DFT results

crystal; system; functional; remark; ⁷¹Ga quadrupole coupling C_Q (eQV_zz/h) [MHz]; EFG asymmetry parameter η
a-InGaZnO4 (low density, 5.53 g/cc); "Ga atom (bonded to 4 O; 2.49 Å from the defect) at an O vacancy holding one H (charge +1; as H on metal; the missing O was bonded to 1 In and 2 Ga; nearest metals Ga at 1.7 Å, In at 2.2 Å, Ga at 2.5 Å, Zn at 3.0 Å and Ga at 3.5 Å)"; r2SCAN meta-GGA; "such values missed their lab check; a learned potential made the glass"; 18.6; 0.40